First-principles data

## amorphous SiO$_2$ surface with an OH density of 4.1 nm⁻², reaction OH* + BuSH → SBu* + H2O (BuSH = butanethiol), at a gas pressure of 10 Pa, in a 1.45 nm² simulation cell
transition-state theory on HSE06-D3(BJ)//r2SCAN+rVV10 results
remark: r2SCAN+rVV10 missed its lab check on sticking probabilities; one patch of a glass that a learned potential made; the slab has a lower form
log10 of the net rate per site in s⁻¹, ignoring competing reactions (150 °C): -8.8
log10 of the net rate per site in s⁻¹, ignoring competing reactions (250 °C): -7.3
log10 of the net rate per site in s⁻¹, ignoring competing reactions (350 °C): -6.4
log10 of the net rate per site in s⁻¹, ignoring competing reactions (450 °C): -5.6

## amorphous InGaZnO4 of low density (4.75 g/cm³), O atom (bonded to 1 In and 2 Ga at 1.83 to 2.23 Å), defect-free, quenched sample 6
HSE06 on r2SCAN geometries results
remark: such values missed their lab check; a learned potential made the glass
quadrupole coupling C_Q of ¹⁷O: 5.77 MHz

## bare Ru(0001), (2,4-dimethylpentadienyl)(ethylcyclopentadienyl)ruthenium adsorbed on a full inhibitor layer of 3-hexyne (bound by hexyne → C6H9* + ½ H2; 3.2 per nm²), 1.57 nm² cell
r2SCAN+rVV10 results
remark: not checked against measurements
molecular adsorption energy (negative if bound): -0.72 eV

## the reaction SiH3SiH2SiH2* → SiH3SiH2* + SiH2* on Si-terminated hexagonal MoSi2(10-11)
optB88-vdW//rev-vdW-DF2 results
remark: not checked against measurements; a bond is so stretched that an adsorbate may be little more than its pieces
reaction energy (each species adsorbed separately): -0.44 eV

## V_O+2H complex in a-InGaZnO (In:Ga:Zn = 3:1:1), average over sites
r2SCAN + transition-state theory results
remark: a learned potential made the glass; not checked against measurements
log10 of the lowest-barrier hop's rate per second (charge 0, from two H on metals to one H on metal and a hydroxyl, at 100 °C): -1.9
log10 of the lowest-barrier hop's rate per second (charge 0, from two H on metals to one H on metal and a hydroxyl, at 250 °C): 2.5
log10 of the lowest-barrier hop's rate per second (charge 0, from two H on metals to one H on metal and a hydroxyl, at 400 °C): 5.0

## O at the Σ5 (210)[001] symmetric tilt grain boundary of Cu (fcc), interstitial impurity, 3.5 impurity atoms per nm²
r2SCAN + Landauer transport results
remark: this method missed its lab check on pure metals' clean boundaries
specific resistance added to the clean boundary's: 0.47 fΩ m²
specific resistance: 0.612 fΩ m²
mean electron reflection probability: 41.4 %
Landauer conductance per area: 0.6774 ×10¹⁵ S/m²

## CrB-type ZrSi
r2SCAN with spin–orbit coupling results
remark: not checked against measurements
ballistic conductance per area (across the (001) plane): 0.341 ×10¹⁵ S/m²
ballistic conductance per area (across the (100) plane): 0.300 ×10¹⁵ S/m²
ballistic conductance per area (across the (010) plane): 0.293 ×10¹⁵ S/m²
ballistic conductance per area (across the (110) plane): 0.306 ×10¹⁵ S/m²
ballistic conductance per area (across the (101) plane): 0.300 ×10¹⁵ S/m²
ballistic conductance per area (across the (011) plane): 0.344 ×10¹⁵ S/m²

## surface reaction MoF$_2$_ads → MoF_ads + F_ads on Mo(110) with 8.0 × 10¹⁴ cm⁻² of preadsorbed N, slab cell with a surface area of 1.12 nm²
RPBE//rev-vdW-DF2 results
remark: this method puts whole depositions too far uphill; the surface itself rearranges
reaction energy (each species adsorbed separately): 0.31 eV

## S vacancy near the interface of amorphous SiO$_2$ on single-layer MoS$_2$, monolayer MoS$_2$ side of interface 2, 1.5 Å in, site with 3 Mo neighbours
HSE06+D3(BJ) results
remark: one site in one model; one charge is only metastable; a nearby site is lower; the defect moves or rebonds away from this site; not converged with the cell's size; a broken-symmetry spin state; this method missed its lab check
transition level above valence band of monolayer MoS2 (-1/-2): 2.27 eV
transition level below conduction band of monolayer MoS2 (-1/-2): -0.15 eV
transition level above valence band of amorphous SiO2 (-1/-2): 5.05 eV
transition level below conduction band of amorphous SiO2 (-1/-2): 2.43 eV

## a-InGaZnO (In:Ga:Zn = 4:2:3), O atom (bonded to 2 In and 2 Zn; 2.95 Å from the defect) at an O vacancy (charge 0; the missing O was bonded to 3 In and 1 Zn; nearest metals In at 1.7 Å, In at 2.1 Å, Zn at 2.4 Å, In at 2.7 Å and Zn at 3.1 Å)
HSE06 on r2SCAN geometries results
remark: such values missed their lab check; a learned potential made the glass; it may ionize in a larger cell
quadrupole coupling C_Q of ¹⁷O: -3.63 MHz

## MgO (Fm-3m), C on Mg's site, charge -2, 2 unpaired electrons, C relaxed off the site, like an interstitial beside a vacancy, no free-carrier scattering, 1e20 defects/cm³
HSE06 (partly with r2SCAN force constants) + T-matrix and Boltzmann transport results
remark: the same calculation in r2SCAN missed its lab check on dopants that give free carriers; the defect's scattering is probably a little low; leaves out scattering by the defect's spin or reorientation
lattice thermal conductivity at 300 K (free paths limited by boundaries to 20 nm): 14.0 W/(m K)
lattice thermal conductivity at 300 K (free paths limited by boundaries to 100 nm): 20.0 W/(m K)
lattice thermal conductivity at 300 K (free paths limited by boundaries to 1000 nm): 25.7 W/(m K)

## neutral Te atom interacting with a neutral La atom in vacuum, energies in the center-of-mass system, collision at zero impact parameter, lowest state found
scalar-relativistic CCSD(T) results
remark: not checked against measurements; less sure, as one determinant describes the pair poorly
distance of closest approach (at 10 eV): 1.910 Å
distance of closest approach (at 30 eV): 1.665 Å